Simulation summary

We ran PBEsol on Al3AsIn3N3P2 in No. 1 and found that its volume is 17.3 Å³/atom.

We ran SevenNet-l3i5 (machine-learned potential) on Hg2Pb2S3Te in No. 47 (remark: without LO-TO splitting) and found that its highest zone-center phonon frequency is 234 cm-1.

When CuLuO2 in No. 166 is calculated with HISS+SOC, the computed band gap is 4.57 eV.

When MgNOSc in No. 57 (at a pressure of 4.5 GPa) is calculated with DD-r2SCANH, the computed smallest direct gap is 3.358 eV.